{"compound": "IrSi", "space_group": "#62", "system": "beryllium substitutional on silicon (Be_Si)", "method": "RPBE on r²SCAN geometries", "remark": "not checked against measurements", "Be impurity formation energy, referenced to bulk Be and bulk Si [eV]": 1.12}
{"compound": "TiAlN2", "space_group": "#141", "system": "V_Ti–Cl complex, Cl with 6 N, 3 Ti, 1 Al neighbours, one Al relocated from its own site to a site of Ti, energy includes forming the vacancy, μ(Cl) from Cl2(g), μ(Ti) of the removed atom from pure Ti", "method": "r²SCAN+rVV10 on rescaled r²SCAN geometries", "remark": "not checked against measurements", "heat of solution without zero-point correction [eV]": 7.94, "zero-point-corrected dissolution energy (zero-point term from r²SCAN) [eV]": 7.99}
{"compound": "Nb2N", "space_group": "#162", "system": "indium substitutional on niobium (In_Nb)", "method": "RPBE on r²SCAN geometries", "remark": "not checked against measurements", "In impurity formation energy, referenced to bulk In and bulk Nb [eV]": 2.98}
{"compound": "Ti5Si3", "space_group": "#193", "system": "calcium substitutional on titanium (Ca_Ti), lowest-energy inequivalent site", "method": "optB86b-vdW on r²SCAN geometries", "remark": "not checked against measurements", "Ca impurity formation energy, referenced to bulk Ca and bulk Ti [eV]": 1.81}
{"compound": "Ta atom inserted into amorphous Si2N2O", "system": "q = 0, ensemble mean over amorphous models, lowest-energy site in each", "method": "r2SCAN", "remark": "not checked against measurements; a learned potential made the glass; the guest binds to a flaw of the glass in some cells", "E_sol (ref. bulk Ta) [eV]": 1.90, "solution energy with a gas-phase Ta atom as reference [eV]": -6.02}
{"compound": "NbAl3", "space_group": "#139", "system": "calcium substitutional on aluminum (Ca_Al), lowest-energy inequivalent site", "method": "RPBE on r²SCAN geometries", "remark": "not checked against measurements", "Ca impurity formation energy, referenced to bulk Ca and bulk Al [eV]": 2.49}
{"compound": "IrAl", "space_group": "#221", "system": "potassium substitutional on iridium (K_Ir)", "method": "optB86b-vdW on r²SCAN geometries", "remark": "not checked against measurements", "K impurity formation energy, referenced to bulk K and bulk Ir [eV]": 5.91}
{"compound": "NbC", "space_group": "#225", "system": "indium substitutional on carbon (In_C)", "method": "RPBE on r²SCAN geometries", "remark": "not checked against measurements; the ideal crystal is unstable in this method", "defect formation energy of dissolved In, carbon chemical potential from diamond, In from its bulk [eV]": 6.91}
{"compound": "TiSi2", "space_group": "#63", "system": "magnesium substitutional on titanium (Mg_Ti), chemical potentials bounded by the elemental phases or spontaneous vacancy formation, competing compounds not considered", "method": "optB86b-vdW on r²SCAN geometries", "remark": "not checked against measurements", "solution energy of Mg under Ti-rich conditions, relative to bulk Mg [eV]": 2.84, "solution energy of Mg under Si-rich conditions, relative to bulk Mg [eV]": 1.15}
{"compound": "TaN", "space_group": "#187", "system": "palladium substitutional on tantalum (Pd_Ta)", "method": "r2SCAN", "remark": "not checked against measurements", "Pd impurity formation energy, referenced to bulk Pd and bulk Ta [eV]": 4.18}
{"compound": "amorphous Na2Si2O5 network", "system": "one H2O molecule, at the minimum-energy site of one simulation cell, centre 1.88 Å from the closest atom of the guest-free glass, closest contact H···O = 1.55 Å", "method": "r²SCAN on r²SCAN+rVV10 geometries", "remark": "not checked against measurements; a learned potential made the glass; bonds of the glass change; for the intact gas, which may also react with the glass", "gas insertion energy E_ins (w.r.t. the free gas, negative for binding) [eV]": -1.14}
{"compound": "TiB2", "space_group": "#191", "system": "carbon interstitial (C_i), lowest-energy site, diamond reference for C", "method": "RPBE on rescaled r²SCAN geometries", "remark": "not checked against measurements", "heat of solution without zero-point correction [eV]": 5.90}
{"compound": "RuTi", "space_group": "#221", "system": "nickel substitutional on titanium (Ni_Ti)", "method": "RPBE on r²SCAN geometries", "remark": "not checked against measurements", "Ni impurity formation energy, referenced to bulk Ni and bulk Ti [eV]": 2.09}
{"compound": "HfB2", "space_group": "P6/mmm", "system": "Si on Hf's site", "method": "optB86b-vdW on r²SCAN geometries", "remark": "not checked against measurements; may not be converged with the cell's size", "Si impurity formation energy, referenced to bulk Si and bulk Hf [eV]": 6.15}
{"compound": "Ti atom inserted into amorphous Si2N2O", "system": "charge state +3, EF at midgap, averaged over the lowest-energy site of each cell", "method": "r²SCAN+rVV10 on r²SCAN geometries", "remark": "not checked against measurements; a learned potential made the glass; the guest binds to a flaw of the glass in some cells", "E_sol (ref. bulk Ti) [eV]": 2.52, "solution energy with a gas-phase Ti atom as reference [eV]": -2.36}
{"compound": "Ti2CN", "space_group": "#141", "system": "V_C–B complex, B coordinated by 6 Ti, vacancy formation energy included, referenced to α-rhombohedral B and elemental C", "method": "r2SCAN", "remark": "not checked against measurements", "heat of solution without zero-point correction [eV]": 1.03}
{"compound": "CoSi2", "space_group": "Fm-3m", "system": "P trapped at a vacancy of Co, P next to 8 Si, including the vacancy's formation, P taken from PH3 with release of H2, removed Co referred to the pure element", "method": "PBEsol on rescaled r²SCAN geometries", "remark": "not checked against measurements", "heat of solution without zero-point correction [eV]": 1.51, "zero-point-corrected dissolution energy (zero-point term from r²SCAN) [eV]": 1.32}
{"compound": "Mo3Si", "space_group": "#223", "system": "tantalum substitutional on silicon (Ta_Si), chemical potentials bounded by the elemental phases or spontaneous vacancy formation, competing compounds not considered", "method": "RPBE on r²SCAN geometries", "remark": "not checked against measurements", "solution energy of Ta under Mo-rich conditions, relative to bulk Ta [eV]": 0.61, "solution energy of Ta under Si-rich conditions, relative to bulk Ta [eV]": 1.84}
{"compound": "Mo atom inserted into amorphous As2Se3", "system": "q = 0, ensemble mean over amorphous models, lowest-energy site in each", "method": "PBEsol on r²SCAN geometries", "remark": "not checked against measurements; a learned potential made the glass; the guest binds to a flaw of the glass in some cells; the glass settled further in some cells", "E_sol (ref. bulk Mo) [eV]": -0.33, "solution energy with a gas-phase Mo atom as reference [eV]": -7.45}
{"compound": "MoC", "space_group": "P-6m2", "system": "Ge on C's site, rich limits set by the pure elements or spontaneous vacancies, ignoring other compounds", "method": "optB86b-vdW on r²SCAN geometries", "remark": "not checked against measurements", "solution energy of Ge under Mo-rich conditions, relative to bulk Ge [eV]": 3.36, "solution energy of Ge under C-rich conditions, relative to bulk Ge [eV]": 3.81}
{"compound": "NbSi2", "space_group": "#180", "system": "titanium substitutional on silicon (Ti_Si), chemical potentials bounded by the elemental phases or spontaneous vacancy formation, competing compounds not considered", "method": "optB86b-vdW on r²SCAN geometries", "remark": "not checked against measurements", "solution energy of Ti under Nb-rich conditions, relative to bulk Ti [eV]": 0.15, "solution energy of Ti under Si-rich conditions, relative to bulk Ti [eV]": 0.95}
{"compound": "Ni2Si", "space_group": "Pnma", "system": "Li on Ni's site, the lowest of the inequivalent sites", "method": "optB86b-vdW on r²SCAN geometries", "remark": "not checked against measurements", "Li impurity formation energy, referenced to bulk Li and bulk Ni [eV]": 0.36}